Crystal  Symmetry  Functional  Mean nearest-neighbour (NN) distance of lanthanum for a coordination number of 9 [Å]
LaScAs2Te2  Pmn21  HSE06  3.221